First-principles data

Calculations on ZrTiGe2O8 (#82) with PBEsol+DMFT yield a largest lasting moment of a d shell in the paramagnet of 0.037 μB and a largest instantaneous moment of a d shell of 1.150 μB. Calculations on MnGaGe (#129) with PBEsol+DMFT yield a largest lasting moment of a d shell in the paramagnet of 1.839 μB and a largest instantaneous moment of a d shell of 2.529 μB.